{"compound": "orthorhombic Y8Pt8O27", "space_group": "Pmm2", "system": "temperature: 300, grain: 50", "method": "DFT (r2SCAN)", "c-axis lattice thermal conductivity at 300 K from the Boltzmann transport equation with r2SCAN [W/mK]": 13.42, "proportion of κ_lat remaining with grain-boundary scattering in 50 nm grains at 300 K (r²SCAN meta-GGA) [%]": 29}